Calculated properties

## SrMgAg$_2$ (No. 166)
DFT-PBEsol results
formation energy: -0.2 eV atom⁻¹

## InSbS$_4$ (No. 10), -1% [010] uniaxial strain
optPBE-vdW results
V/N: 24 A^3/atom

## GaAl$_2$As$_3$ (No. 20)
DFT-r2SCAN results
bulk modulus B: 75 GPa

## CsBa$_2$O$_6$At (No. 148), with the lattice vectors of RbBa$_2$O$_6$At
DFT-r2SCAN results
calculated E$_g$: 2.1 eV

## Ti$_2$ZrS$_4$Se$_2$ (No. 156), -0.5% (0001) biaxial strain
DFT (LDA) results
density of electronic states g(E) within roughly 0.2 eV on either side of the Fermi level: 0.259 states/eV per atom
ΔE vs. the undeformed cell: 0.576 meV/atom
average in-plane stress (tensile positive): -0.757 GPa

## Ir$_2$CoNi (No. 12), +1.5% [100] uniaxial strain, lateral dimensions fixed
DFT (LDA) results
total magnetic moment per atom: 0.5 μB per atom

## MgY$_3$O (No. 47)
rVV10 results
calculated E$_g$: 0.0 eV

## Be$_2$Hg$_2$STe$_3$ (No. 25), -2% (001) biaxial strain
DFT-HSE06 results
d$_{max}$ from Hg to its first coordination shell: 2.786 angstrom
out-of-plane strain normal to (001): 2.042 %

## Na$_2$Al$_2$SSe$_3$ (No. 5)
r²SCAN+D3(BJ)-ATM results
average electron effective mass: 0.26 m_0

## NaLiCa$_2$AsP (No. 6), 2/2 superlattice
r²SCAN+D3(BJ) results
remark: doubtful
average electron effective mass: 0.63 m_0

## RhAsSe (No. 198), -1.5% (111) biaxial strain
DFT-PBEsol results
V/N: 17 A^3/atom

## LiCuGa2SeS3 (P1)
DFT-r2SCAN results
formation energy: -0.9 eV atom⁻¹

## FeGe$_2$ (No. 140), -1.6% [001] uniaxial strain
PET-OMat-S (machine-learned potential) results
lowest optical phonon frequency at Γ (imaginary shown as negative): 138.2 cm^-1

## TiNi$_2$ (No. 63), +2% [010] uniaxial strain
MEAM (force field) results
remark: doubtful: it relaxed to a cell whose proportions differ from the given one's by over 8%
ΔE vs. the undeformed cell: 2.328 meV/atom
uniaxial tensile stress (negative in compression): 2.868 GPa

## Mg$_2$Pd$_2$Zn (No. 71)
DFT-HSE06 results
remark: without LO-TO splitting
top zone-centre optical mode: 296 cm^-1

## ZrTiRh (No. 129)
PBEsol+DMFT results
maximum dynamically screened moment of a d shell in the paramagnetic state: 0.080 μB
largest unscreened (instantaneous) d-shell local moment: 1.618 μB
effective mass enhancement: 1.111

## NaInS (No. 63)
DFT-r2SCAN results
density of electronic states g(E) within roughly 0.2 eV on either side of the Fermi level: 0.076 states/eV per atom

## CsK$_2$OCl (No. 127)
DFT-r2SCAN results
remark: without LO-TO splitting
top zone-centre optical mode: 274 cm^-1

## Hf$_3$Te$_5$Se (No. 146), with the lattice vectors of Ti$_3$Te$_5$Se
r²SCAN+rVV10 results
lowest optical phonon frequency at Γ (imaginary shown as negative): 72.42 cm^-1

## BiTe (No. 225)
DFT-HSE06 results
density of electronic states g(E) within roughly 0.2 eV on either side of the Fermi level: 0.743 states/eV per atom
mean Fermi speed: 12.97 10⁵ m/s

## In$_4$S$_4$TeSe (No. 44)
DFT-r2SCAN results
average ε$_∞$: 4.965
mean long-wavelength refractive index: 2.228

## Ba4CaTe5 (I4/mmm)
DFT-PBEsol results
second-order elastic constant C$_{13}$: 9.64 GPa
second-order elastic constant C$_{33}$: 80.41 GPa
second-order elastic constant C$_{44}$: 11.65 GPa
Poisson's ratio from the Hill-averaged bulk and shear moduli: 0.264
longitudinal wave velocity of the polycrystalline aggregate: 3.361 km s⁻¹
transverse elastic wave velocity in the polycrystal: 1.903 km s⁻¹

## CsLi$_2$BiBr$_6$ (No. 148)
optB88-vdW results
formation energy: -1.8 eV atom⁻¹

## Br2 I1 Li1 (#194)
DFT-r2SCAN results
average electron effective mass: 0.37 m_0